Computed values

With hybrid DFT (HSE06), we obtain for TlBa2NbO6 (C2/m) a computed smallest direct band-gap energy E_g,dir of 3.88 eV, a density ρ of 7.50 g/cm^3 and a formation energy ΔE_cp relative to the most competing phases of -26 meV atom⁻¹.
Calculations on Ge3Sb4O12 (R3) with DFT (PBE) yield a magnetic moment of 0.00 μB per atom.